SnGe2Si3N8 [Cc] was studied in DFT-HSE06, where its Ge3Si3N8–Sn3Si3N8 mixing energy (Cc endmembers as reference) equals 2.944 meV atom⁻¹.